{"compound": "EtCOOH adsorbed on amorphous Al2O3 with 7.2 OH per nm²", "system": "coverage 0.90 per nm², intact", "method": "r2SCAN+rVV10", "remark": "not checked against measurements; one small patch, and a learned potential made the glass; the surface is metastable, as it has a lower form", "adsorption energy, defined as E(adsorbate/surface) − E(surface) − E(free adsorbate) [eV]": -1.48}
{"compound": "SiO₂(101) (α-cristobalite, 4.9 single silanols/nm²)", "system": "band of the Si-O stretch of O bonded to two Si (mixed with the O-Si stretch of SiH3 bonded to O; one mode per cell) at the reacting site after the step O-H* + SiH3(NiPr2) → O-SiH3* + HNiPr2, 1.6 nm² cell", "method": "PBEsol", "remark": "not checked against measurements; the product may have lower forms", "IR intensity per cell with the field normal to the surface [km/mol]": 240}
{"compound": "ZrO₂ with the monoclinic P21/c structure and dual cation substitution by Al (3.12%) and Ta (3.12%)", "system": "stress-free, one quasi-random Zr30AlTaO64 cell", "method": "PBEsol", "remark": "not checked against measurements", "calculated electronic band gap (counting any defect levels) [eV]": 3.49}
{"compound": "In-Zn-O in the amorphous phase (In:Zn at. ratio 1:1)", "system": "O atom (bonded to 3 In and 1 Zn; 2.70 Å from the defect) at an O vacancy holding one H (charge +1; as H on metal; the missing O was bonded to 3 In and 1 Zn; nearest metals Zn at 2.0 Å, In at 2.2 Å, In at 2.2 Å, In at 2.7 Å and Zn at 3.3 Å)", "method": "r2SCAN", "remark": "not checked against measurements; a learned potential made the glass; without the cell's charged background, about 0.2 eV higher per unit of positive charge; with the core hole its sign may differ", "O 1s binding energy shift in the initial-state approximation, relative to the O mean in the pristine film [eV]": 0.61, "initial-state O 1s core-level binding energy shift relative to the same atom in the defect-free structure [eV]": 0.12}
{"compound": "Ge(111), with one Cl on each top Ge atom", "system": "etch step (*Ge)3GeCl + H(g) → (*Ge)2GeHCl + *Ge• (H• breaking the Ge-Ge back bond), 1.25 nm² cell", "method": "r2SCAN+rVV10", "remark": "this method missed its lab check on barriers; its electronic state is in doubt; semilocal DFT tends to lower or remove radicals' barriers; the saddle may be that of another motion", "activation energy of the reverse reaction [eV]": 0.79}
{"compound": "B4 GaN with 2.08% cation deficiency and 2.08% nitrogen deficiency in the form of charge-compensating vacancies", "system": "stress-free, Ga47N47 cell, lowest unconstrained path found for polarization reversal in 48 formula units", "method": "r2SCAN+rVV10", "remark": "not checked against measurements", "polarization switching barrier [meV per formula unit]": 104.3}
{"compound": "Hf₀.₅Zr₀.₅O₂ (Pca2₁)", "system": "(111) film at -2% biaxial strain, one quasi-random Hf16Zr16O64 cell, single domain, axis 1 the long one and 3 along the polarization as counted from fluorite", "method": "r2SCAN", "remark": "not checked against measurements", "substrate-clamped piezoelectric constant d33,f in the out-of-plane direction [pm/V]": -3.34}
{"compound": "a-InGaZnO₄", "system": "In atom (bonded to 5 O; 3.93 Å from the defect) at interstitial H (charge +1; as a hydroxyl; nearest metals Ga at 2.5 Å, Zn at 2.5 Å, Zn at 2.7 Å, Ga at 2.8 Å and Ga at 3.0 Å)", "method": "r2SCAN", "remark": "such values missed their lab check, which had only other elements; a learned potential made the glass; includes a lasting rearrangement of the glass", "¹¹⁵In nuclear quadrupole coupling constant (C_Q) [MHz]": -194, "EFG asymmetry parameter η": 0.67}